DFT results

Calculations on CdHg2Zn2S5 (R3m) with r2SCAN yield a volumetric mass density of 5.751 g cm⁻³, an average nearest-neighbor distance of 2.426 angstrom, a lattice constant a of 4.013 angstrom, a lattice parameter c of 99.94 angstrom and a mean bond length between the S site and its 4 nearest neighbours of 2.476 angstrom. Calculations on InGaBi$_{2}$ (R3m) with r2SCAN yield a volumetric mass density of 7.082 g cm⁻³, an average nearest-neighbor distance of 2.811 angstrom, a lattice constant a of 4.639 angstrom, a lattice parameter c of 90.96 angstrom and a mean bond length between the Bi site and its 4 nearest neighbours of 2.843 angstrom. Calculations on CrAl$_{4}$ (I4/m) (spins antiparallel between neighbouring (110) planes) with PBEsol yield a volumetric mass density of 3.726 g cm⁻³ and an average nearest-neighbor distance of 2.617 angstrom. With r2SCAN, we obtain for LuLi4 (I4/m) a volumetric mass density of 3.077 g cm⁻³, an average nearest-neighbor distance of 2.975 angstrom, a lattice constant a of 8.128 angstrom, a lattice parameter c of 3.312 angstrom and a mean bond length between the Li site and its 12 nearest neighbours of 3.141 angstrom. Calculations on bismuth monotelluride (P6$_{3}$/mmc) with r2SCAN yield a volumetric mass density of 8.388 g cm⁻³, an average nearest-neighbor distance of 3.251 angstrom, a lattice constant a of 4.243 angstrom, a lattice parameter c of 8.549 angstrom and a min. NN distance for Bi of 3.251 angstrom. In the lab, BiTe (tsumoite, P-3m1) shows a density of 8.16 g/cm³ (measured specific gravity). Calculations on magnesium monosulfide (Cmcm) with r2SCAN+rVV10 yield a volumetric mass density of 2.343 g cm⁻³, an average nearest-neighbor distance of 2.539 angstrom, a lattice constant a of 3.551 angstrom, a b-axis lattice constant of 12.54 angstrom, a lattice parameter c of 3.591 angstrom and a mean bond length between the Mg site and its 5 nearest neighbours of 2.542 angstrom. In the lab, MgS (cubic, Fm-3m) shows a density of 2.68 g/cm³ (theoretical density). With r2SCAN, we obtain for HfSi3C2Ge2 (P-4m2) a volumetric mass density of 5.929 g cm⁻³, an average nearest-neighbor distance of 2.130 angstrom, a lattice constant a of 3.098 angstrom, a lattice parameter c of 12.61 angstrom and a mean bond length between the Hf site and its 4 nearest neighbours of 2.762 angstrom. Calculations on ScGaAl$_{2}$P$_{4}$ (C2/m) with r2SCAN yield a volumetric mass density of 3.562 g cm⁻³, an average nearest-neighbor distance of 2.514 angstrom, a lattice constant a of 12.06 angstrom, a b-axis lattice constant of 3.615 angstrom, a lattice parameter c of 6.343 angstrom and an angle between the a and c axes of the conventional cell of 99.46 deg. Calculations on Hg2Cd3Se3Te2 (Cm) with HSE06 yield a volumetric mass density of 6.471 g cm⁻³, an average nearest-neighbor distance of 2.701 angstrom, a lattice constant a of 14.84 angstrom, a b-axis lattice constant of 4.477 angstrom, a lattice parameter c of 10.94 angstrom and an angle between the a and c axes of the conventional cell of 119.6 deg. With HSE06, we obtain for CuCd$_{2}$ScTe$_{4}$ (Aem2) a volumetric mass density of 5.299 g cm⁻³, an average nearest-neighbor distance of 2.687 angstrom, a lattice constant a of 9.045 angstrom, a b-axis lattice constant of 9.126 angstrom and a lattice parameter c of 12.81 angstrom. With r2SCAN, we obtain for IrPd$_{4}$Zn$_{5}$ (P4/mmm) a volumetric mass density of 11.30 g cm⁻³, an average nearest-neighbor distance of 2.609 angstrom, a lattice constant a of 3.060 angstrom, a lattice parameter c of 14.83 angstrom and a mean bond length between the Ir site and its 8 nearest neighbours of 2.597 angstrom. Calculations on NbCr$_{4}$Al$_{3}$ (P4/mmm) with PBEsol yield a volumetric mass density of 5.722 g cm⁻³, an average nearest-neighbor distance of 2.619 angstrom, a lattice constant a of 3.056 angstrom, a lattice parameter c of 11.87 angstrom and a mean bond length between the Nb site and its 14 nearest neighbours of 2.791 angstrom. With HSE06, we obtain for Ba$_{2}$ZnSeO$_{6}$ (R$\bar{3}$m) a volumetric mass density of 6.488 g cm⁻³, an average nearest-neighbor distance of 2.042 angstrom, a lattice constant a of 5.704 angstrom, a lattice parameter c of 28.07 angstrom and a mean bond length between the Se site and its 6 nearest neighbours of 1.806 angstrom. With r2SCAN, we obtain for Pt8Cu (I4/mmm) a volumetric mass density of 20.09 g cm⁻³, an average nearest-neighbor distance of 2.714 angstrom, a lattice constant a of 8.289 angstrom, a lattice parameter c of 3.907 angstrom and a mean bond length between the Pt site and its 12 nearest neighbours of 2.767 angstrom. Calculations on manganic chloride (R$\bar{3}$) with rev-vdW-DF2 yield a volumetric mass density of 2.982 g cm⁻³, an average nearest-neighbor distance of 2.371 angstrom, a lattice constant a of 6.065 angstrom, a lattice parameter c of 16.92 angstrom and a mean bond length between the Mn site and its 6 nearest neighbours of 2.372 angstrom. With r2SCAN, we obtain for ZrNbW (Imma) a volumetric mass density of 10.55 g cm⁻³, an average nearest-neighbor distance of 2.877 angstrom, a lattice constant a of 5.416 angstrom, a b-axis lattice constant of 5.525 angstrom, a lattice parameter c of 7.739 angstrom and a mean bond length between the Nb site and its 6 nearest neighbours of 2.745 angstrom. With r2SCAN, we obtain for Ba$_{2}$Pb$_{2}$Sb$_{2}$O (I4/mmm) a volumetric mass density of 6.956 g cm⁻³, an average nearest-neighbor distance of 2.856 angstrom, a lattice constant a of 5.112 angstrom, a lattice parameter c of 17.33 angstrom and a mean bond length between the Pb site and its 2 nearest neighbours of 2.556 angstrom. Calculations on Ga5Te6 (C2/m) with PBEsol yield a volumetric mass density of 6.627 g cm⁻³, an average nearest-neighbor distance of 2.800 angstrom, a lattice constant a of 6.994 angstrom, a b-axis lattice constant of 12.10 angstrom, a lattice parameter c of 7.017 angstrom and an angle between the a and c axes of the conventional cell of 109.8 deg. With rVV10, we obtain for C$_{8}$H$_{8}$BrNSe$_{2}$ (P2$_{1}$) a volumetric mass density of 2.335 g cm⁻³, an average nearest-neighbor distance of 1.263 angstrom, a lattice constant a of 3.988 angstrom, a b-axis lattice constant of 9.775 angstrom, a lattice parameter c of 12.99 angstrom and an angle between the a and c axes of the conventional cell of 91.83 deg. With r2SCAN, we obtain for Ru$_{2}$CoNiAl$_{4}$ (I$\bar{4}$m2) a volumetric mass density of 7.129 g cm⁻³, an average nearest-neighbor distance of 2.506 angstrom, a lattice constant a of 5.840 angstrom and a lattice parameter c of 11.68 angstrom. With r2SCAN, we obtain for Sr$_{5}$Bi$_{2}$OSe (P4/mmm) (remark: doubtful: two programs disagree under PBEsol) a volumetric mass density of 5.442 g cm⁻³. Calculations on silver iron disulfide (P6$_{3}$/mmc) with PBEsol yield a volumetric mass density of 5.744 g cm⁻³, an average nearest-neighbor distance of 2.268 angstrom, a lattice constant a of 3.264 angstrom, a lattice parameter c of 14.28 angstrom and a mean bond length between the Fe site and its 6 nearest neighbours of 2.234 angstrom. As measured, AgFeS2 (chalcopyrite, I-42d) has a density of 4.53 g/cm³. With HSE06, we obtain for In$_{3}$BP$_{4}$ (Amm2) a volumetric mass density of 4.577 g cm⁻³, an average nearest-neighbor distance of 2.268 angstrom, a lattice constant a of 3.923 angstrom, a b-axis lattice constant of 7.863 angstrom, a lattice parameter c of 11.27 angstrom and a mean bond length between the In site and its 4 nearest neighbours of 2.517 angstrom. Calculations on BaLiNiF$_{6}$ (C2) with PBEsol yield a volumetric mass density of 4.133 g cm⁻³, an average nearest-neighbor distance of 1.948 angstrom, a lattice constant a of 5.280 angstrom, a b-axis lattice constant of 8.774 angstrom, a lattice parameter c of 5.498 angstrom and an angle between the a and c axes of the conventional cell of 91.29 deg.